crystal, symmetry, case, functional, remark, result
the aqueous oxidation of the Ge-H bond of GeH(SiH3)2-H (a cluster model of SiGe) by H2SO5, -, "3 further explicit waters, etchant at 1 mol/L, its parts already together, one-step oxidation", PBE0-D3(BJ)/SMD//B3LYP-D4, "this method missed its lab check; B3LYP-D4 and ωB97M-V disagree, so the saddle may be misplaced; ωB97M-V's barriers for Ge and SiGe are far above those from measured etch rates", "Gibbs energy barrier at 25 °C (largest rise from the reactants or any minimum reached first) 100.1 kJ/mol; log10 of the Eyring rate per bond in s⁻¹ (25 °C, 1 mol/L of preassociated etchant) -4.7"
SiC, P6_3mc, "P substituting for C at the Si-core basal-plane 90° Shockley partial, 4H polytype, Burgers vector 1/3⟨1-100⟩, line along ⟨11-20⟩, glide plane (0001), core structure: glide set, with the single-period reconstruction, one defect per 12.3 Å of line", dielectric-dependent r²SCAN hybrid on r²SCAN geometries, the same calculation in r2SCAN missed its lab check in Si, "binding energy to the dislocation (positive if they attract, charge +1) 1.70 eV"
a-SiC:H with 42 at.% H (modeled as Si40C44H60), -, "reaction Si-H + HBr → Si-Br + H2 of one molecule with one Si-H bond, mean of representative bonds, n = 3", PBE0-D3(BJ) on r²SCAN+rVV10 geometries, "barely checked against measurements; the glass is a bond-switching model; probably about 0.2 eV too low, to judge by coupled cluster on molecules; a higher saddle may lie on the way; at some sites it includes a lasting rearrangement of the glass", transition-state energy (relative to the free gas and the empty glass) 1.52 eV
GaF3(01-12) at its fivefold site, -, "ligand transfer F* + AlH(CH3)2 → H* + AlF(CH3)2, which hands H to a top Ga atom (originally bonded to 5 F), 2.01 nm² cell", RPBE//r²SCAN+rVV10, r2SCAN+rVV10 missed its lab check on barriers; a barrierless path may exist; a higher saddle may lie on the way; a lower path may exist; the saddle covers only a later part of the step; the saddle may be that of another motion, "activation barrier (from the adsorbed state) 0.48 eV; transition-state energy (relative to the separated reactants) -1.27 eV; overall barrier (largest rise from any state to a later one, desorption included) 0.79 eV"
amorphous In-Ga-Zn-O (In:Ga:Zn = 2:3:1), -, "O atom (bonded to 3 Ga at 1.85 to 1.95 Å), no defects, quench #8", r2SCAN, such values missed their lab check; a learned potential made the glass, quadrupole coupling C_Q of ¹⁷O 6.36 MHz; field-gradient asymmetry η 0.27
PdSi, Pnma, "free-standing 0.99 nm diameter [010] nanowire, 18 atoms per repeat, as Pd9Si9", r2SCAN, -, mean change in bond length on relaxing from the ideal cut -1.8 %; largest distance between nuclei across the wire 9.0 Å
baddeleyite (ZrO2), -, "(Cl_O–Nb_Zr) defect complex, charge 0, spin 1, on the O site with 3 Zr at a mean 2.09 Å, about C1 symmetry, nucleus: O with 3 Zr at 2.15 to 2.24 Å and 1 Nb at 2.24 Å, 2.24 Å from the atom with the most spin", HSE06, -, principal ¹⁷O hyperfine value (smallest in size) -1.05 MHz; principal ¹⁷O hyperfine value (middle in size) 1.05 MHz; principal ¹⁷O hyperfine value (largest in size) 3.54 MHz; core-polarization part of the isotropic ¹⁷O hyperfine coupling 0.55 MHz
an N vacancy near the interface of Si3N4 on the polar faces of GaN, -, "3.4 Å into the amorphous Si3N4 from interface 1, the Ga face, (0001), of GaN against Si3N4", TASK, one site in one model; the same calculation in HSE06 missed its lab check, transition level above valence band of GaN (+1/0) 2.40 eV; transition level above valence band of GaN (0/-1) 2.88 eV